crystal, space group, functional, result
Ca2CuBe2P3 (calcium copper beryllium phosphide), P63/mmc, r2SCAN, quadrupole coupling size (Cu) 73.4 MHz; highest NQR line (Cu) 36.7 MHz; field gradient Vzz (Be) -0.09 ×10²¹ V/m²; field gradient's asymmetry (Be) 0.00; quadrupole coupling size (Be) 0.117 MHz; highest NQR line (Be) 0.058 MHz
Ba4Cr2TaS9 (barium chromium tantalum sulfide), P321, r2SCAN, "sizes of spin moments (with spin-orbit coupling, Ta) 0.31 μB; net spin moment (with spin-orbit coupling) 5.01 μB per formula unit"
RbKMoSe4 (rubidium potassium molybdenum selenide), P21/m, r2SCAN+rVV10, mean Bader charge (Rb) 0.83 e; mean Bader charge (K) 0.82 e; mean Bader charge (Mo) 1.31 e; mean Bader charge (Se) -0.74 e
NbPd12In3, P4/mmm, r2SCAN, "electrons per atom (filled shells, Nb 4d) 3.9; band centre from the Fermi level (filled shells, Nb 4d) -3.27 eV; electrons per atom (filled shells, Pd 4d) 9.3; band centre from the Fermi level (filled shells, Pd 4d) -2.72 eV; electrons per atom (filled shells, In 5s) 1.1; band centre from the Fermi level (filled shells, In 5s) -5.87 eV"
Cs2PdICl3, Amm2, r2SCAN+rVV10, field gradient Vzz (Cs) 4.98 ×10²¹ V/m²; field gradient's asymmetry (Cs) 0.86; quadrupole coupling size (Cs) 0.413 MHz; highest NQR line (Cs) 0.081 MHz; field gradient Vzz (I) 62.8 ×10²¹ V/m²; field gradient's asymmetry (I) 0.13
Ni-Rh-Zn compound NiRhZn3, Cmcm, r2SCAN, mean Bader basin volume (Ni) 12.4 Å³; mean Bader basin volume (Rh) 16.6 Å³; mean Bader basin volume (Zn) 11.6 Å³
Mn2RuSe4, C2/m, r2SCAN, resistivity times mean free path along worst axis 51.5 ×10⁻¹⁶ Ω m²; spin polarisation of current 98 %
Co-Ni-Pd compound CoNi6Pd, P4/mmm, r2SCAN, site moments (Co) 2.10 μB; site moments (Pd) 0.22 μB